NaInBiH (space group P63mc) by PET-MAD-S 1.6 (machine-learned potential) → compression modulus 25 GPa
magnesium cobalt oxide (Mg<sub>3</sub>CoO<sub>6</sub>) (space group R-3) by PET-OMat-S (machine-learned potential) → compression modulus 116 GPa
Ta-Au compound TaAu<sub>3</sub> (space group Pmmn), fixed ZrAu<sub>3</sub> cell by r2SCAN meta-GGA → compression modulus 137 GPa
lead manganese tungstate (space group P2<sub>1</sub>/c) by r2SCAN meta-GGA (remark: not the ground state) → compression modulus 143 GPa
InBSb<sub>2</sub> (space group R3m) by PET-OMat-S (machine-learned potential) → compression modulus 46 GPa
Cu-Pb compound Cu<sub>7</sub>Pb (space group Fm-3m) by PET-OMAD-S (machine-learned potential) → compression modulus 130 GPa
cesium nickel fluoride (Cs<sub>2</sub>NiF<sub>4</sub>) (space group I4/mmm) by DFT (PBEsol) → compression modulus 35 GPa
Mn2CoPd3 (space group Cmmm) by SevenNet-l3i5 (machine-learned potential) → compression modulus 117 GPa
nickel indium tin antimonide (Ni<sub>4</sub>InSn<sub>2</sub>Sb) (space group Pmm2) by PET-OMat-S (machine-learned potential) → compression modulus 105 GPa
Cs<sub>2</sub>N<sub>3</sub>Cl (space group P4/mbm) by SevenNet-0 (machine-learned potential) → compression modulus 14 GPa
Hg2Zn3Se5 (space group R3m) by Stillinger-Weber (force field) → compression modulus 61 GPa
Zn<sub>4</sub>MgS<sub>2</sub>Se<sub>3</sub> (space group R3m) by PET-OMat-S (machine-learned potential) → compression modulus 58 GPa
Ru-Ni compound Ru<sub>3</sub>Ni<sub>2</sub> (space group R-3m) by MACE-MPA-0 (machine-learned potential) → compression modulus 250 GPa
Zr-Os-Co-Ga compound ZrOsCoGa (space group F-43m) by DFT (PBEsol) → compression modulus 211 GPa
W-Pd compound WPd<sub>4</sub> (space group I4/m) by EAM (force field) → compression modulus 159 GPa
TiCuAl2 (space group P4/mmm) by MACE-MPA-0 (machine-learned potential) (remark: doubtful: it relaxed to a cell whose proportions differ from the given one's by over 8%) → compression modulus 127 GPa
Nb-Ni compound NbNi<sub>2</sub> (space group I4/mmm) by HSE06 hybrid DFT → compression modulus 221 GPa
potassium beryllium arsenide (KBe<sub>4</sub>As<sub>3</sub>) (space group P4/mmm) by BEEF-vdW → compression modulus 47 GPa
Fe-Au-In compound FeAu<sub>2</sub>In<sub>2</sub> (space group P-3m1) by PET-OMat-S (machine-learned potential) → compression modulus 77 GPa
Ag-Cu compound AgCu (space group P4/mmm) by PET-OMAD-S (machine-learned potential) → compression modulus 131 GPa
Ta-W-Al compound Ta<sub>2</sub>WAl (space group P4/mmm) by optPBE-vdW → compression modulus 193 GPa
Ti-Ag-Al compound Ti<sub>2</sub>AgAl<sub>3</sub> (space group P6<sub>3</sub>/mmc) by PET-OMat-S (machine-learned potential) → compression modulus 113 GPa
lutetium zinc germanide (LuZnGe) (space group P6<sub>3</sub>/mmc) by SevenNet-l3i5 (machine-learned potential) → compression modulus 72 GPa
Fe-Sn compound Fe<sub>2</sub>Sn (space group P-3m1) by HSE06 hybrid DFT → compression modulus 100 GPa